Computed values

Q: What does DFT-PBEsol give for ordered Hf0.75Zr0.25Se2 in Pmm2?
A: The E_f is -1.05 eV atom⁻¹.

Task: estimate the DFT-PBE result for In3AlGa2P6 in P31m.
Answer: E_f -0.32 eV atom⁻¹

Q: What does PBEsol+D3 give for In6GaAs7 in R3m?
A: The E_f is -0.22 eV atom⁻¹.

Q: What does DFT-PBEsol give for CsLiTa2O6 in Fm-3m?
A: The E_f is -2.54 eV atom⁻¹.

Q: What does PBE+U give for Cd3ZnCrO6 in Cc?
A: The E_f is -1.52 eV atom⁻¹.

Q: What does DFT-PBEsol give for SrSc2HfO6 in R32?
A: The E_f is -3.29 eV atom⁻¹.

Task: estimate the DFT-PBE result for Ti2AgIn in P4mm (remark: doubtful: it includes the strain energy of another functional's geometry).
Answer: E_f 0.04 eV atom⁻¹

Q: What does DFT (LDA) give for Co2NiGe6 in P-3m1?
A: The E_f is -0.18 eV atom⁻¹.

Task: estimate the SevenNet-l3i5 (machine-learned potential) result for IrH3 in R-3c.
Answer: E_f 0.30 eV atom⁻¹

Q: What does MACE-MPA-0 (machine-learned potential) give for GeBiInSe4 in I-4m2?
A: The E_f is -0.27 eV atom⁻¹.

Q: What does DFT-PBE give for Ca2HfZrO6 in P4/mmm?
A: The E_f is -3.21 eV atom⁻¹.

Task: estimate the PBE+D3(BJ) result for Pt3TeSe5 in Cm.
Answer: E_f -0.37 eV atom⁻¹

Task: estimate the RPBE result for ordered Na0.5Li0.5S in P63/mmc (remark: doubtful: it includes the strain energy of another functional's geometry).
Answer: E_f -0.82 eV atom⁻¹

Q: What does DFT-PBE give for Fe7Co in Im-3m?
A: The E_f is -0.02 eV atom⁻¹.

Task: estimate the DFT (r2SCAN) result for Cd3Y2Pb3 in P-6m2 (remark: doubtful: it includes the strain energy of another functional's geometry).
Answer: E_f -0.12 eV atom⁻¹

Q: What does DFT-PBE give for TiMoCoAl5 in P4/mmm?
A: The E_f is -0.26 eV atom⁻¹.